Crystal, Symmetry, System, Functional, Average DOS within approximately ±0.4 eV of the Fermi level [states/eV per atom], Spin polarization near the Fermi level [%], Total magnetization of the cell [μB], Maximum local spin moment [μB]
hexagonal Cr5Ge3C, "P6_3/mcm, hexagonal", "Mo atom occupying a Cr lattice site (8-fold site), 1 out of 20", GGA-PBEsol, 0.951, 0.31, 12.41, 0.715